According to evGW0, BeZn3S4 [R3m, no. 160] has a computed band gap Eg of 4.4 eV.